Relaxed structures from a DFT study of an ordered alloy with C on 1 of 8 Al sites in AlN (P63mc); wurtzite structure, neutral Al7CN8 cell of symmetry Cm, in shear on (10-10) along [-12-10]

They can include metastable forms, forms that only their symmetry keeps from distorting, and reference structures, such as a clean host or a free molecule. Many lattices were held, and may come from another functional.

The crystal with its guest (Al7CN8, net moment 1 μB), relaxed in r2SCAN with the lattice free:
{"group": "P3m1", "cell": {"a": 6.11, "c": 5.016}, "sites": [["Al", "1b", "1/3", "2/3", 0.4942], ["Al", "3d", 0.3454, 0.1727, 0.4974], ["Al", "3d", 0.5031, 0.0062, 0.0005], ["C", "1a", 0, 0, 0.1803], ["N", "1a", 0, 0, 0.4907], ["N", "1b", "1/3", "2/3", 0.1184], ["N", "3d", 0.0011, 0.5006, 0.6204], ["N", "3d", 0.2837, 0.1419, 0.1151]]}

The crystal with its guest (Al7CN8, net moment 1 μB), relaxed in r2SCAN with the lattice free:
{"group": "Cm", "cell": {"a": 10.826, "b": 6.095, "c": 4.875, "beta": 92.47}, "sites": [["Al", "2a", 0.1662, 0, 0.0071], ["Al", "2a", 0.3305, 0, 0.4977], ["Al", "2a", 0.3378, 0.5, 0.4775], ["Al", "4b", 0.0813, 0.2592, 0.5038], ["Al", "4b", 0.4175, 0.2451, 0.9928], ["C", "2a", 0.1358, 0.5, 0.0328], ["N", "2a", 0.1605, 0, 0.395], ["N", "2a", 0.1617, 0.5, 0.334], ["N", "2a", 0.3267, 0, 0.8802], ["N", "2a", 0.3686, 0.5, 0.846], ["N", "4b", 0.0904, 0.2929, 0.9023], ["N", "4b", 0.4168, 0.2425, 0.374]]}

The crystal with its guest (7 Al, 1 C and 8 N atoms, net moment 1 μB), relaxed in r2SCAN with its shear strain held at 1.4% and its other strains free:
16
Lattice="-0.0025 4.8745 0 -2.9713 0.2335 5.4089 3.1225 0.2335 5.4089" pbc="T T T"
N 0.285 4.474 1.724
Al 0.081 2.536 1.825
N 0.098 1.98 3.604
Al 0.074 4.995 3.599
N -1.48 4.302 4.126
Al -1.469 2.52 4.459
Al 1.58 2.622 4.538
N 1.572 4.488 4.58
Al 1.618 0.307 6.315
N -1.425 1.903 6.364
N 1.621 2.201 6.377
C -1.423 0.446 6.644
N -0.163 4.706 7.139
Al 0.044 2.767 7.234
N 0.082 2.211 9.013
Al 0.09 5.228 9.002

The crystal with its guest (7 Al, 1 C and 8 N atoms, net moment 1 μB), relaxed in r2SCAN with its shear strain held at 3.5% and its other strains free:
16
Lattice="-0.0051 4.8733 0 -2.8551 0.2346 5.4146 3.2331 0.2346 5.4146" pbc="T T T"
N 0.319 4.474 1.724
Al 0.117 2.536 1.826
N 0.177 1.982 3.606
Al 0.142 4.995 3.607
N -1.412 4.302 4.136
Al -1.384 2.52 4.465
Al 1.664 2.622 4.542
N 1.646 4.489 4.585
Al 1.759 0.308 6.319
N -1.277 1.903 6.369
N 1.766 2.202 6.38
C -1.269 0.447 6.652
Al 0.195 2.766 7.243
N -0.013 4.706 7.152
N 0.275 2.211 9.019
Al 0.273 5.228 9.007

The crystal with its guest (7 Al, 1 C and 8 N atoms, net moment 1 μB), relaxed in r2SCAN with its shear strain held at 7% and its other strains free:
16
Lattice="-0.0104 4.8681 0 -2.6561 0.2384 5.4346 3.4122 0.2384 5.4346" pbc="T T T"
N 0.373 4.472 1.731
Al 0.178 2.535 1.832
N 0.307 1.987 3.612
Al 0.253 4.992 3.629
N -1.297 4.304 4.175
Al -1.243 2.519 4.485
Al 1.801 2.623 4.557
N 1.765 4.489 4.604
Al 1.992 0.312 6.331
N -1.027 1.903 6.39
N 2.005 2.207 6.392
C -1.012 0.45 6.68
N 0.24 4.705 7.191
Al 0.446 2.765 7.269
N 0.597 2.215 9.042
Al 0.577 5.228 9.033

The crystal with its guest (7 Al, 1 C and 8 N atoms, net moment 1 μB), relaxed in r2SCAN with its shear strain held at 10.5% and its other strains free:
16
Lattice="-0.0169 4.8588 0 -2.4524 0.2447 5.4636 3.5865 0.2447 5.4636" pbc="T T T"
N 0.424 4.468 1.748
Al 0.239 2.532 1.841
N 0.434 1.993 3.621
Al 0.36 4.988 3.659
N -1.184 4.307 4.232
Al -1.101 2.518 4.514
Al 1.934 2.623 4.577
N 1.879 4.489 4.631
Al 2.224 0.317 6.349
N -0.773 1.905 6.42
N 2.244 2.212 6.407
C -0.753 0.455 6.722
N 0.494 4.703 7.243
Al 0.7 2.764 7.307
N 0.919 2.222 9.075
Al 0.88 5.227 9.071

The crystal with its guest (7 Al, 1 C and 8 N atoms, net moment 1 μB), relaxed in r2SCAN with its shear strain held at 14% and its other strains free:
16
Lattice="-0.0235 4.8462 0 -2.2431 0.2508 5.5004 3.7551 0.2508 5.5004" pbc="T T T"
N 0.473 4.459 1.772
Al 0.3 2.524 1.855
N 0.557 1.998 3.634
Al 0.466 4.979 3.696
N -1.068 4.31 4.31
Al -0.959 2.516 4.553
Al 2.063 2.621 4.603
N 1.991 4.486 4.665
Al 2.456 0.319 6.368
N 2.482 2.217 6.423
N -0.516 1.903 6.458
C -0.49 0.459 6.777
N 0.752 4.698 7.306
Al 0.955 2.761 7.351
N 1.24 2.231 9.113
Al 1.183 5.225 9.121

The crystal with its guest (7 Al, 1 C and 8 N atoms, net moment 1 μB), relaxed in r2SCAN with its shear strain held at 17.5% and its other strains free:
16
Lattice="-0.0274 4.8258 0 -2.0327 0.2568 5.5367 3.9229 0.2568 5.5367" pbc="T T T"
N 0.526 4.445 1.804
Al 0.364 2.512 1.872
N 0.675 2.003 3.65
Al 0.571 4.963 3.737
N -0.956 4.312 4.393
Al -0.825 2.511 4.596
Al 2.188 2.613 4.626
N 2.102 4.477 4.698
Al 2.697 0.318 6.381
N 2.728 2.22 6.432
N -0.253 1.899 6.499
C -0.225 0.461 6.834
Al 1.217 2.752 7.393
N 1.017 4.686 7.363
N 1.561 2.237 9.146
Al 1.486 5.211 9.165

The crystal with its guest (7 Al, 1 C and 8 N atoms, net moment 1 μB), relaxed in r2SCAN with its shear strain held at 21% and its other strains free:
16
Lattice="-0.0267 4.7959 0 -1.8158 0.2511 5.5777 4.0846 0.2511 5.5777" pbc="T T T"
Al 0.434 2.486 1.901
N 0.592 4.418 1.853
N 0.776 1.998 3.679
Al 0.667 4.929 3.793
N -0.856 4.308 4.505
Al 2.303 2.588 4.646
Al -0.707 2.493 4.659
N 2.208 4.45 4.726
Al 2.961 0.291 6.376
N 2.99 2.204 6.425
N 0.022 1.878 6.553
C 0.054 0.449 6.907
Al 1.496 2.723 7.428
N 1.305 4.649 7.416
N 1.878 2.225 9.171
Al 1.787 5.169 9.206

The crystal with its guest (7 Al, 1 C and 8 N atoms, net moment 1 μB), relaxed in r2SCAN with its shear strain held at 24.5% and its other strains free:
16
Lattice="0.0229 4.7234 0 -1.5712 0.1675 5.6148 4.2233 0.1675 5.6148" pbc="T T T"
Al 0.582 2.398 1.999
N 0.76 4.318 1.959
N 0.755 1.949 3.788
Al 0.716 4.808 3.914
Al 2.342 2.47 4.615
N -0.84 4.284 4.747
N 2.292 4.325 4.697
Al -0.726 2.396 4.832
Al 3.454 4.817 6.202
N 3.399 2.091 6.309
N 0.392 1.741 6.664
C 0.425 0.328 7.017
Al 1.9 2.564 7.396
N 1.754 4.457 7.389
N 2.164 2.086 9.141
Al 2.078 4.956 9.166

The crystal with its guest (7 Al, 1 C and 8 N atoms, net moment 1 μB), relaxed in r2SCAN with its shear strain held at 18.97% and its other strains free:
16
Lattice="-0.0282 4.8142 0 -1.9423 0.2565 5.5541 3.9914 0.2565 5.5541" pbc="T T T"
N 0.55 4.435 1.822
Al 0.392 2.503 1.882
N 0.721 2.002 3.661
Al 0.612 4.951 3.759
N -0.913 4.311 4.436
Al -0.771 2.506 4.62
Al 2.239 2.605 4.636
N 2.147 4.468 4.711
Al 2.803 0.31 6.383
N 2.835 2.216 6.432
N -0.14 1.893 6.521
C -0.111 0.459 6.863
Al 1.331 2.743 7.41
N 1.134 4.674 7.387
N 1.695 2.235 9.159
Al 1.613 5.198 9.184

The crystal with its guest (Al7CN8, net moment 1 μB), relaxed in PBEsol with the lattice free:
{"group": "Cm", "cell": {"a": 10.819, "b": 6.119, "c": 4.884, "beta": 92.39}, "sites": [["Al", "2a", 0.1653, 0, 0.0062], ["Al", "2a", 0.3305, 0, 0.4973], ["Al", "2a", 0.3378, 0.5, 0.4763], ["Al", "4b", 0.0816, 0.2597, 0.505], ["Al", "4b", 0.4178, 0.2446, 0.9924], ["C", "2a", 0.1341, 0.5, 0.0343], ["N", "2a", 0.16, 0, 0.3949], ["N", "2a", 0.1618, 0.5, 0.3303], ["N", "2a", 0.3265, 0, 0.8804], ["N", "2a", 0.3676, 0.5, 0.847], ["N", "4b", 0.0918, 0.2954, 0.9031], ["N", "4b", 0.4169, 0.2424, 0.3741]]}

The crystal with its guest (7 Al, 1 C and 8 N atoms, net moment 1 μB), relaxed in PBEsol with its shear strain held at 1.4% and its other strains free:
16
Lattice="-0.0019 4.8833 0 -2.983 0.2257 5.4062 3.1341 0.2257 5.4062" pbc="T T T"
N 0.3 4.482 1.709
Al 0.084 2.543 1.82
N 0.099 1.978 3.601
Al 0.078 4.997 3.595
N -1.485 4.309 4.137
Al -1.474 2.512 4.457
Al 1.586 2.618 4.536
N 1.579 4.49 4.579
Al 1.624 0.294 6.322
N -1.431 1.878 6.359
N 1.627 2.195 6.378
C -1.429 0.446 6.659
N -0.178 4.707 7.12
Al 0.041 2.767 7.227
N 0.082 2.202 9.006
Al 0.088 5.221 8.995

The crystal with its guest (7 Al, 1 C and 8 N atoms, net moment 1 μB), relaxed in PBEsol with its shear strain held at 3.5% and its other strains free:
16
Lattice="-0.0045 4.882 0 -2.8667 0.2267 5.4121 3.2447 0.2267 5.4121" pbc="T T T"
N 0.334 4.482 1.709
Al 0.12 2.543 1.821
N 0.178 1.981 3.603
Al 0.146 4.997 3.604
N -1.416 4.31 4.148
Al -1.391 2.512 4.463
Al 1.67 2.618 4.54
N 1.652 4.49 4.584
Al 1.767 0.295 6.325
N -1.282 1.879 6.365
N 1.772 2.196 6.381
C -1.276 0.446 6.667
N -0.029 4.706 7.133
Al 0.191 2.766 7.235
N 0.275 2.202 9.013
Al 0.271 5.221 9

The crystal with its guest (7 Al, 1 C and 8 N atoms, net moment 1 μB), relaxed in PBEsol with its shear strain held at 7% and its other strains free:
16
Lattice="-0.0099 4.8759 0 -2.6667 0.2308 5.4344 3.4225 0.2308 5.4344" pbc="T T T"
N 0.386 4.48 1.719
Al 0.18 2.541 1.828
N 0.307 1.986 3.61
Al 0.256 4.994 3.627
N -1.301 4.312 4.195
Al -1.25 2.511 4.487
Al 1.806 2.619 4.555
N 1.77 4.49 4.603
Al 2.001 0.299 6.338
N -1.031 1.878 6.388
N 2.012 2.201 6.393
C -1.018 0.449 6.701
N 0.224 4.704 7.175
Al 0.443 2.763 7.264
N 0.598 2.205 9.038
Al 0.576 5.22 9.029

The crystal with its guest (7 Al, 1 C and 8 N atoms, net moment 1 μB), relaxed in PBEsol with its shear strain held at 10.5% and its other strains free:
16
Lattice="-0.0168 4.8654 0 -2.4604 0.2371 5.4684 3.5939 0.2371 5.4684" pbc="T T T"
N 0.433 4.474 1.741
Al 0.24 2.536 1.839
N 0.433 1.992 3.621
Al 0.361 4.987 3.661
N -1.187 4.316 4.269
Al -1.107 2.509 4.523
Al 1.937 2.618 4.577
N 1.883 4.49 4.632
Al 2.233 0.304 6.355
N -0.777 1.877 6.424
N 2.25 2.207 6.41
C -0.759 0.454 6.754
N 0.479 4.701 7.233
Al 0.695 2.761 7.305
N 0.921 2.214 9.075
Al 0.881 5.218 9.074

The crystal with its guest (7 Al, 1 C and 8 N atoms, net moment 1 μB), relaxed in PBEsol with its shear strain held at 14% and its other strains free:
16
Lattice="-0.0245 4.8496 0 -2.2507 0.2451 5.5069 3.7618 0.2451 5.5069" pbc="T T T"
N 0.479 4.465 1.77
Al 0.299 2.528 1.853
N 0.555 1.999 3.636
Al 0.463 4.977 3.701
N -1.075 4.319 4.353
Al -0.969 2.507 4.565
Al 2.065 2.616 4.602
N 1.992 4.486 4.665
Al 2.469 0.307 6.373
N 2.49 2.213 6.424
N -0.519 1.878 6.466
C -0.497 0.463 6.818
N 0.736 4.695 7.295
Al 0.952 2.757 7.351
N 1.243 2.224 9.113
Al 1.184 5.213 9.124

The crystal with its guest (7 Al, 1 C and 8 N atoms, net moment 1 μB), relaxed in PBEsol with its shear strain held at 21% and its other strains free:
16
Lattice="-0.0199 4.7853 0 -1.8139 0.2382 5.5922 4.0821 0.2382 5.5922" pbc="T T T"
Al 0.438 2.475 1.921
N 0.612 4.409 1.876
N 0.749 1.995 3.704
Al 0.646 4.909 3.822
Al 2.295 2.567 4.636
N -0.882 4.315 4.595
Al -0.739 2.471 4.708
N 2.2 4.433 4.715
Al 2.994 5.04 6.349
N 3.024 2.186 6.407
N 0.032 1.839 6.583
C 0.066 0.446 6.979
Al 1.514 2.7 7.417
N 1.322 4.621 7.398
N 1.883 2.207 9.164
Al 1.79 5.129 9.202

The crystal with its guest (7 Al, 1 C and 8 N atoms, net moment 1 μB), relaxed in PBEsol with its shear strain held at 19.25% and its other strains free:
16
Lattice="-0.0272 4.81 0 -1.9276 0.2515 5.5698 4.006 0.2515 5.5698" pbc="T T T"
N 0.565 4.435 1.837
Al 0.396 2.499 1.893
N 0.717 2.004 3.675
Al 0.61 4.941 3.78
N -0.917 4.321 4.511
Al 2.245 2.595 4.633
Al -0.78 2.493 4.655
N 2.153 4.463 4.712
Al 2.851 0.293 6.376
N 2.871 2.211 6.426
N -0.117 1.865 6.543
C -0.087 0.464 6.929
Al 1.356 2.735 7.411
N 1.154 4.663 7.383
N 1.725 2.23 9.161
Al 1.64 5.179 9.192

The crystal with its guest (7 Al, 1 C and 8 N atoms, net moment 1 μB), relaxed in PBEsol with its shear strain held at 17.5% and its other strains free:
16
Lattice="-0.0286 4.8262 0 -2.0366 0.2518 5.5489 3.9257 0.2518 5.5489" pbc="T T T"
N 0.532 4.449 1.811
Al 0.361 2.512 1.876
N 0.668 2.004 3.657
Al 0.562 4.958 3.75
N -0.967 4.321 4.453
Al -0.837 2.5 4.62
Al 2.188 2.606 4.625
N 2.099 4.475 4.698
Al 2.716 0.304 6.381
N 2.739 2.215 6.43
N -0.254 1.873 6.516
C -0.227 0.467 6.89
Al 1.216 2.747 7.394
N 1.007 4.68 7.358
N 1.565 2.232 9.148
Al 1.488 5.197 9.174

The crystal with its guest (Al7CN8, net moment 1 μB), relaxed in RPBE with the lattice free:
{"group": "Cm", "cell": {"a": 10.969, "b": 6.179, "c": 4.942, "beta": 92.53}, "sites": [["Al", "2a", 0.1655, 0, 0.0074], ["Al", "2a", 0.3301, 0, 0.4978], ["Al", "2a", 0.3385, 0.5, 0.4775], ["Al", "4b", 0.0808, 0.2595, 0.5044], ["Al", "4b", 0.4178, 0.2445, 0.9926], ["C", "2a", 0.1359, 0.5, 0.0335], ["N", "2a", 0.1599, 0, 0.3951], ["N", "2a", 0.1612, 0.5, 0.3322], ["N", "2a", 0.3261, 0, 0.8801], ["N", "2a", 0.3714, 0.5, 0.8448], ["N", "4b", 0.0909, 0.2953, 0.9035], ["N", "4b", 0.4163, 0.2422, 0.3733]]}

The crystal with its guest (7 Al, 1 C and 8 N atoms, net moment 1 μB), relaxed in RPBE with its shear strain held at 1.4% and its other strains free:
16
Lattice="-0.0018 4.9418 0 -3.0121 0.2424 5.4801 3.1654 0.2424 5.4801" pbc="T T T"
N 0.304 4.543 1.742
Al 0.084 2.576 1.854
Al 0.08 5.067 3.644
N 0.102 2.008 3.658
N -1.499 4.358 4.15
Al -1.488 2.559 4.511
Al 1.602 2.663 4.603
N 1.595 4.555 4.646
Al 1.64 0.32 6.405
N -1.445 1.927 6.453
N 1.643 2.239 6.467
C -1.442 0.463 6.731
N -0.179 4.784 7.227
Al 0.043 2.816 7.336
N 0.082 2.248 9.137
Al 0.089 5.308 9.119

The crystal with its guest (7 Al, 1 C and 8 N atoms, net moment 1 μB), relaxed in RPBE with its shear strain held at 3.5% and its other strains free:
16
Lattice="-0.004 4.9409 0 -2.8947 0.2432 5.4853 3.2778 0.2432 5.4853" pbc="T T T"
N 0.339 4.543 1.741
Al 0.121 2.576 1.855
N 0.182 2.01 3.659
Al 0.149 5.067 3.652
N -1.43 4.359 4.16
Al -1.403 2.559 4.516
Al 1.688 2.664 4.606
N 1.67 4.555 4.651
Al 1.782 0.321 6.409
N -1.294 1.927 6.458
N 1.79 2.24 6.47
C -1.287 0.464 6.738
N -0.026 4.784 7.24
Al 0.197 2.815 7.343
N 0.278 2.248 9.143
Al 0.274 5.308 9.123

The crystal with its guest (7 Al, 1 C and 8 N atoms, net moment 1 μB), relaxed in RPBE with its shear strain held at 7% and its other strains free:
16
Lattice="-0.0088 4.9363 0 -2.6929 0.2466 5.5061 3.4591 0.2466 5.5061" pbc="T T T"
N 0.393 4.541 1.749
Al 0.184 2.575 1.861
N 0.313 2.015 3.666
Al 0.261 5.065 3.675
N -1.313 4.361 4.203
Al -1.26 2.559 4.536
Al 1.828 2.665 4.621
N 1.791 4.556 4.669
Al 2.017 0.324 6.421
N -1.04 1.926 6.481
N 2.033 2.244 6.482
C -1.027 0.466 6.769
N 0.23 4.783 7.28
Al 0.452 2.813 7.37
Al 0.583 5.308 9.149
N 0.604 2.25 9.167

The crystal with its guest (7 Al, 1 C and 8 N atoms, net moment 1 μB), relaxed in RPBE with its shear strain held at 10.5% and its other strains free:
16
Lattice="-0.0149 4.9273 0 -2.486 0.2533 5.5375 3.6351 0.2533 5.5375" pbc="T T T"
N 0.444 4.536 1.768
Al 0.246 2.572 1.869
N 0.442 2.022 3.675
Al 0.37 5.061 3.708
N -1.197 4.366 4.269
Al -1.115 2.559 4.567
Al 1.964 2.667 4.641
N 1.908 4.556 4.697
Al 2.25 0.33 6.438
N -0.783 1.926 6.514
N 2.274 2.25 6.497
C -0.765 0.472 6.819
N 0.489 4.781 7.335
Al 0.71 2.811 7.409
N 0.931 2.259 9.201
Al 0.891 5.308 9.192

The crystal with its guest (7 Al, 1 C and 8 N atoms, net moment 1 μB), relaxed in RPBE with its shear strain held at 14% and its other strains free:
16
Lattice="-0.022 4.9155 0 -2.2748 0.2582 5.5736 3.8068 0.2582 5.5736" pbc="T T T"
N 0.492 4.527 1.792
Al 0.309 2.565 1.882
N 0.566 2.027 3.688
Al 0.476 5.054 3.745
N -1.082 4.37 4.347
Al -0.974 2.557 4.604
Al 2.095 2.664 4.665
N 2.021 4.553 4.729
Al 2.486 0.333 6.456
N 2.517 2.255 6.512
N -0.522 1.922 6.554
C -0.5 0.475 6.877
N 0.75 4.774 7.396
Al 0.968 2.806 7.452
N 1.256 2.265 9.237
Al 1.198 5.303 9.24

The crystal with its guest (7 Al, 1 C and 8 N atoms, net moment 1 μB), relaxed in RPBE with its shear strain held at 17.5% and its other strains free:
16
Lattice="-0.0278 4.8978 0 -2.061 0.2628 5.6126 3.9759 0.2628 5.6126" pbc="T T T"
N 0.545 4.514 1.826
Al 0.373 2.553 1.898
N 0.684 2.032 3.705
Al 0.58 5.04 3.789
N -0.969 4.373 4.438
Al -0.839 2.553 4.648
Al 2.221 2.658 4.689
N 2.132 4.544 4.761
Al 2.728 0.329 6.469
N 2.764 2.255 6.521
N -0.256 1.916 6.601
C -0.23 0.477 6.944
Al 1.233 2.797 7.496
N 1.018 4.76 7.457
N 1.579 2.27 9.272
Al 1.504 5.291 9.288

The crystal with its guest (7 Al, 1 C and 8 N atoms, net moment 1 μB), relaxed in RPBE with its shear strain held at 21% and its other strains free:
16
Lattice="-0.0261 4.8701 0 -1.8412 0.258 5.6556 4.1398 0.258 5.6556" pbc="T T T"
Al 0.448 2.529 1.929
N 0.612 4.488 1.877
N 0.784 2.029 3.737
Al 0.675 5.011 3.847
N -0.868 4.374 4.558
Al -0.724 2.54 4.709
Al 2.337 2.635 4.707
N 2.239 4.519 4.787
Al 2.996 0.303 6.46
N 3.033 2.241 6.515
N 0.026 1.893 6.664
C 0.054 0.467 7.029
Al 1.517 2.77 7.531
N 1.314 4.724 7.512
N 1.899 2.26 9.297
Al 1.811 5.253 9.33

The crystal with its guest (7 Al, 1 C and 8 N atoms, net moment 1 μB), relaxed in RPBE with its shear strain held at 24.5% and its other strains free:
16
Lattice="0.0212 4.8125 0 -1.5939 0.1632 5.6932 4.2807 0.1632 5.6932" pbc="T T T"
Al 0.598 2.446 2.022
N 0.782 4.392 1.985
N 0.76 1.979 3.844
Al 0.724 4.903 3.971
Al 2.373 2.522 4.668
N -0.852 4.356 4.801
N 2.32 4.398 4.758
Al -0.749 2.453 4.869
Al 3.497 4.911 6.284
N 3.443 2.115 6.397
N 0.402 1.737 6.79
C 0.432 0.332 7.16
Al 1.925 2.603 7.498
N 1.764 4.522 7.489
N 2.186 2.105 9.266
Al 2.101 5.039 9.289

The crystal with its guest (7 Al, 1 C and 8 N atoms, net moment 1 μB), relaxed in RPBE with its shear strain held at 18.83% and its other strains free:
16
Lattice="-0.0278 4.8885 0 -1.9779 0.2633 5.6295 4.0386 0.2633 5.6295" pbc="T T T"
N 0.568 4.506 1.843
Al 0.4 2.546 1.908
N 0.726 2.033 3.715
Al 0.618 5.032 3.81
N -0.928 4.375 4.481
Al -0.791 2.55 4.669
Al 2.268 2.652 4.698
N 2.173 4.538 4.773
Al 2.825 0.324 6.469
N 2.863 2.253 6.523
N -0.151 1.91 6.624
C -0.125 0.476 6.976
Al 1.338 2.79 7.512
N 1.127 4.751 7.481
N 1.702 2.27 9.284
Al 1.622 5.282 9.307
